Simulation summary

MgLaNi2P2 [P-3m1], Zn-for-Mg substitution, 1 of 4 replaced
functional: r2SCAN
substitution energy: 0.78 eV

Al2B2P3Sb [R3m], neutral Sb-on-P antisite (site 3 of 3), 32-atom simulation cell, with respect to the elemental phases
functional: TM
remark: doubtful: it includes the strain energy of another functional's geometry
formation energy E_f: 0.26 eV